Computed values

Within r²SCAN, shear displacement of 1/3[2-1-10] across the (0001) slip plane in CSi (space group P6_3mc) (4H polytype, shuffle set, n = 10×10²⁰ cm⁻³) (remark: not checked against measurements) is found to have a γus (normal relaxation only) of 3870 mJ/m², a u_max/u_slip on the γ-line, with relaxation only perpendicular to the slip plane of 0.5 and a τ_max (relaxed only along the normal) of 39.57 GPa.